Simulation summary

Na₇O₃(OH) (space group Cmc2₁) by r2SCAN+rVV10 => volume 13.3 Å^3/atom